DFT results

compound; system; functional; remark; γ_surf [J m⁻²]
trirutile lithium hexafluorogermanate; (001) face, 8.8 Å thick film; HISS; doubtful: it includes the strain energy of another functional's geometry; 0.28